Calculated properties

[DD-PBE0] an O vacancy in amorphous InGaZnO4 (cooled at 270 K/ps), 168-atom sample no. 1, Fermi level at the conduction band minimum, against ½O2 (remark: a learned potential made the glass; not checked against measurements): formation energy at the most stable site (charge 0) = 2.70 eV